DFT results

With r²SCAN, we obtain for ZnY$_2$GeN$_4$ in I$\bar{4}$2m a hole effective mass (harmonic mean over directions) of 1.609 m_0.

With mBJ, we obtain for Al$_4$GaP$_5$ in I$\bar{4}$ (on the lattice of Al4GaAs5) a hole effective mass (harmonic mean over directions) of 0.369 m_0.

With HSE, we obtain for F8Na2U in I4/mmm (+3.6% (001) biaxial strain, out-of-plane dimension fixed) (remark: doubtful) a hole effective mass (harmonic mean over directions) of 5.134 m_0.

Calculations on Ag$_2$CdSiS$_2$Se$_2$ in C2 (-0.8% uniaxial strain along [010]) with r²SCAN yield a hole effective mass (harmonic mean over directions) of 1.008 m_0, a strain energy E$_s$ of 0.147 meV/atom and a uniaxial stress (tension positive) of -0.226 GPa.

Calculations on Mo$_2$VReTe$_8$ in Imm2 (-2% biaxial strain in the (010) plane) with r2SCAN+rVV10 yield a hole effective mass (harmonic mean over directions) of 1.583 m_0, a strain energy E$_s$ of 10.21 meV/atom and an average in-plane stress (tensile positive) of -3.248 GPa.

With rVV10, we obtain for Pb$_4$H$_6$Cl$_{10}$Si$_4$ in P$\bar{1}$ (at 1.5 GPa) (remark: doubtful) a hole effective mass (harmonic mean over directions) of 3.330 m_0.

With SCAN+rVV10, we obtain for Cs2GeClBr3 in Immm (-3% biaxial strain in the (001) plane) a hole effective mass (harmonic mean over directions) of 0.118 m_0, a strain energy E$_s$ of 12.13 meV/atom and an average in-plane stress (tensile positive) of -1.874 GPa.

With r²SCAN, we obtain for H$_3$Se$_2$ in P1 (at 2 GPa) (remark: doubtful) a hole effective mass (harmonic mean over directions) of 1.046 m_0.

Calculations on ZnGa$_2$SnO$_6$ in R3 with GGA-PBEsol yield a hole effective mass (harmonic mean over directions) of 1.901 m_0.

With HSE, we obtain for MgAl$_2$SnO$_6$ in R3 (remark: doubtful) a hole effective mass (harmonic mean over directions) of 1.696 m_0.

Calculations on CS$_2$ in Pnma with LDA yield a hole effective mass (harmonic mean over directions) of 2.238 m_0.

Calculations on C3H6N8 in P-1 (at 1.5 GPa) with r²SCAN (remark: doubtful) yield a hole effective mass (harmonic mean over directions) of 3.116 m_0.